{"compound": "tricobalt nitride (Co3N)", "space_group": "P6322, hexagonal", "system": "ε_[0001] = +0.75%, uniaxial", "method": "DFT (PBEsol)", "density of states N(E) averaged over approximately EF ± 0.2 eV [states/eV per atom]": 1.206, "degree of spin polarisation around EF [%]": -43.47, "largest local magnetic moment (spin contribution) [Bohr magnetons]": 0.841, "strain energy per atom [meV/atom]": 0.366, "longitudinal stress in uniaxial tension (+) or compression (−) [GPa]": 1.653}
{"compound": "CdTi5", "space_group": "P-6m2, hexagonal", "system": "at a pressure of 10 GPa", "method": "r2SCAN meta-GGA", "density of states N(E) averaged over approximately EF ± 0.2 eV [states/eV per atom]": 0.749}
{"compound": "CaAg4P2", "space_group": "Cmmm, orthorhombic", "system": "at a pressure of 10 GPa", "method": "DFT (PBEsol)", "density of states N(E) averaged over approximately EF ± 0.2 eV [states/eV per atom]": 0.235}
{"compound": "CaTiNbIr2", "space_group": "I-4m2, tetragonal", "method": "HSE06 hybrid DFT", "density of states N(E) averaged over approximately EF ± 0.2 eV [states/eV per atom]": 0.517}